Li2PtH6 (1 1 1) surface (Fm-3m), 7.6-Å-thick slab / WC / calculated minimum direct energy gap 3.875 eV
Ca2Ti3O8 (C2/m), (110) surface, 15.7 Å film / HSE / calculated minimum direct energy gap 4.502 eV
CeH2P2O6 (P-3m1), atomically thin sheet, 2 monolayers / HSE06+D3 / calculated minimum direct energy gap 3.439 eV
Mg3S2Se (0 1 0) surface (Immm), 7.9-Å-thick slab / TASK / calculated minimum direct energy gap 4.775 eV